DFT results

| Compound | Case | Functional | Remark | Configuration coordinate displacement ΔQ for the -3/-4 transition [amu^½ Å] | Largest single-atom relaxation between charge states -3 and -4 [Å] |
|---|---|---|---|---|---|
| sapphire (aluminum(III) oxide) | Ta_Al, spin magnetic moments of 1 and 0 μB in charge states -3 and -4, respectively, metastable in charge state -4 | r2SCAN | one charge is never the lowest (negative U); one charge would lose its carrier to a band | 2.20 | 0.26 |